Simulation summary

DD-PBE0 predicts that interstitial F in non-crystalline Ga-Zn oxide of metal ratio Ga:Zn = 1:1 (fluoride when the charge is -1, with F bonds of 1.96 Å to Zn, 1.98 Å to Ga and 2.22 Å to a second Zn, Fermi level at the CB minimum, μ_F taken from ½F₂) (remark: a learned potential made the glass; not checked against measurements; one site in one model) has a formation energy in charge state -1 of -3.81 eV.
hybrid DFT (HSE06) gives O vacancy in the vicinity of the a-InGa₃Zn₂O₈/a-Al₂O₃ interface (at a depth of 6.5 Å in amorphous InGa₃Zn₂O₈ from interface 2, with 1 Ga, 2 In and 1 Zn nearest neighbors, E_F = E_VBM of a-InGa₃Zn₂O₈, relative to molecular O₂) (remark: one site in one model; a nearby site is lower; a lower state of another sort isn't counted; not converged with the cell's size; a lower structure may be missing; not checked against measurements) a defect formation energy in charge state +2 of -1.40 eV.
hybrid DFT (HSE06) predicts that O_i near the a-Al₂O₃/a-InGaZnO₄ interface (on the a-InGaZnO₄ side, 1.5 Å from interface 1, bonds: 1 O at charge +2, 1 Al and 1 Ga at charge -2, Fermi level at the valence band maximum of a-InGaZnO₄, chemical potential from O₂ molecules) (remark: one site in one model; includes a wider rearrangement of the stack; the defect moves or rebonds away from this site; not converged with the cell's size; its depth differs with its charge; not checked against measurements) has a defect formation energy in charge state -2 of 3.64 eV.
r²SCAN+rVV10//rev-vdW-DF2 gives SiClF2 adsorbed on Si-terminated C49-TiSi2(021) (axes a < c < b) (remark: the same calculation in rev-vdW-DF2 missed its lab check) a formation energy w.r.t. HF(g) + SiH₄(g) + HCl(g) + H₂(g) of -4.33 eV.
DFT (r2SCAN) predicts that interstitial F in amorphous In-Ga-Zn-O with an In:Ga:Zn atomic ratio of 3:1:2 (fluoride site in the -1 state, F–cation distances 1.99 Å (Ga) and 2.28 Å (In), E_F at the CB edge, ref. ½F₂) (remark: a learned potential made the glass; not checked against measurements; one site in one model) has a formation energy in charge state -1 of -2.90 eV.
HISS predicts that interstitial H near the interface of amorphous ZrO2 on amorphous Al2O3 (5.8 Å into the amorphous ZrO2 from interface 2, bonded to 1 O at charge +1, bonded to 2 Zr at charge -1, Fermi level at the VBM of amorphous ZrO2, against H2 molecules) (remark: one site in one model; not checked against measurements) has a defect formation energy in charge state +1 of -4.31 eV and a defect formation energy in charge state -1 of 4.97 eV.
rev-vdW-DF2 gives cyclo[C(CH₂CH₃)(O)CHCHCHCH]* on Ir(111) (remark: this method missed its lab check) a formation energy relative to CH₄(g), H₂O(g) and H₂(g) of 5.52 eV.
DFT (r2SCAN) gives one absorbed water molecule (undissociated or split into a hydroxyl pair) in amorphous InGaZnO₄ at a reduced mass density of 5.24 g/cm³ (at a site beside a void where it rests at charge 0 as two hydroxyls, with O bonded to Ga at 1.97 Å, Zn at 2.06 Å, In at 2.42 Å, and O bonded to Ga at 1.96 Å, Ga at 1.98 Å, Fermi level at the conduction band minimum, against water vapour) (remark: a learned potential made the glass; not checked against measurements, and a related check on crystals missed; without dispersion; one site in one model) a formation energy in charge state 0 of -1.31 eV.
optB88-vdW//rev-vdW-DF2 predicts that atomic H adsorbed on Ru(10-15) precovered with 5.9 C2H5 per nm² (1.35 nm² cell) (remark: the same calculation in rev-vdW-DF2 missed its lab check on clean surfaces; the layer rearranges into a lower form than its reference; the search may have missed a lower arrangement of the layer) has a formation energy E_f with respect to gaseous H₂ of -0.54 eV and an E_ads − E_ads(clean surface), positive if weaker of 0.07 eV.
HISS gives interstitial Cl in non-crystalline In-Zn oxide of metal ratio In:Zn = 2:1 (at a site where it rests at charge -1 as a chloride ion, with Cl bonded to In at 2.60 Å, In at 2.81 Å, In at 2.86 Å, In at 2.86 Å, Fermi level at the conduction band minimum, against ½Cl2) (remark: a learned potential made the glass; not checked against measurements; one site in one model) a formation energy in charge state -1 of -1.34 eV.
RPBE//rev-vdW-DF2 gives flake-C10 adsorbed on Mo(321) (flake-C10: two fused rings of six bare carbon atoms) (remark: the same calculation in rev-vdW-DF2 missed its lab check) a ΔE_form (ref. CH₄(g) and H₂(g)) of 16.38 eV.
RPBE//rev-vdW-DF2 gives NH on Si-terminated CoSi₂(111) with 5.4 preadsorbed SiCl per nm² (A = 1.12 nm²) (remark: the same calculation in rev-vdW-DF2 missed its lab check on clean surfaces) a ΔE_form (ref. NH₃(g) and H₂(g)) of 0.86 eV and an E_ads − E_ads(clean surface), positive if weaker of 0.20 eV.
DFT (r2SCAN) predicts that H_i near the a-Al₂O₃/a-SiO₂ interface (z = 1.5 Å into a-SiO₂ (z = 0 at interface 2), nearest bonded atoms 1 O at q = +1 and 1 Al at q = -1, ε_F = ε_VBM of a-Al₂O₃, μ set by molecular H₂) (remark: one site in one model; not checked against measurements) has a defect formation energy in charge state +1 of -2.40 eV and a defect formation energy in charge state 0 of 2.25 eV.
hybrid DFT (HSE06) gives interstitial Cl in amorphous In-Ga-Zn-O with an In:Ga:Zn atomic ratio of 1:2:1 (E_F = E_CBM, with respect to ½Cl₂, site geometry at charge -1: chloride ion, d(Cl–Zn) = 2.27 and 2.67 Å) (remark: a learned potential made the glass; not checked against measurements; one site in one model) a formation energy in charge state -1 of -0.55 eV.
HISS predicts that N_O in amorphous In-Ga-Zn-O (In:Ga:Zn = 2:3:1) (O site, original bond lengths Ga–O 1.86 Å, Zn–O 2.05 Å, In–O 2.10 and 2.30 Å, E_F at the CBM, referenced to ½N₂ and ½O₂) (remark: a learned potential made the glass; not checked against measurements, and a related check on crystals missed; a single hole may be bound too weakly; one site in one model) has a formation energy in charge state 0 of 5.31 eV.
RPBE//rev-vdW-DF2 predicts that Al/Rh-terminated RhAl(110) with adsorbed CH₂NH₂ (remark: the same calculation in rev-vdW-DF2 missed its lab check) has a formation energy relative to CH₄(g), NH₃(g) and H₂(g) of 1.44 eV.